Simulation summary

Formula	Symmetry	Case	Functional	Remark	Result	expt.
Hf3ZrSe8	-	sheet, +1.5% biaxial strain in its plane	CHGNet 0.3.0 (machine-learned potential)	-	energy relative to the unstrained cell 1.795 meV/atom; mean in-plane stress, positive in tension 0.406 N/m	-
AsGaPd₅	P4/mmm, tetragonal	uniaxial strain ∥ [110]: +0.5%	SevenNet-l3i5 (machine-learned potential)	-	volume 15.9 Å³ per atom	-
Mg3Y2As4	P-43m	+1.5% biaxial strain in the (001) plane	LDA	-	volume 28.3 Å³ per atom	-
Co₂IrNiSi₈	R3m, rhombohedral	-	GFN1-xTB (tight binding)	-	volume 14.6 Å³ per atom	-
ordered SrZr₀.₅Ti₀.₅O₃	P4/mmm, tetragonal	P = 4 GPa	PET-MAD-S 1.6 (machine-learned potential)	-	volume 12.8 Å³ per atom	-
N₂PbTi	P-6m2, hexagonal	-	r²SCAN	-	formation energy 0.05 eV per atom	-
ordered ScIn₀.₅Al₀.₅O₃	R3, rhombohedral	R3-ordered, unlike-pair fraction 23%	rSCAN	doubtful: it includes the strain energy of another functional's geometry	energy relative to the R3 order with 46% unlike pairs 13.78 meV/atom	-
N₂VW	Imm2, orthorhombic	uniaxial strain ∥ [100]: -3%	r²SCAN+rVV10	-	density of states within about 0.2 eV of the Fermi level 0.484 states/eV per atom; mean Fermi velocity 4.291 10⁵ m/s	-
AsGaIn₂Li₄	R-3m, rhombohedral	uniaxial strain ∥ [11-20]: -0.8%	PBEsol	-	mean transverse strain 0.316 %	-
Br₃Li₂	R-3c, rhombohedral	-	PBEsol	-	density of states within about 0.2 eV of the Fermi level 1.044 states/eV per atom	-
GaP	R-3m	-	GFN1-xTB (tight binding)	-	bulk modulus 59 GPa	GaP (cubic, F-43m): bulk modulus 89 GPa
CaZrCo5Ni5	Cmm2	-	MACE-MPA-0 (machine-learned potential)	-	formation energy -0.05 eV per atom	-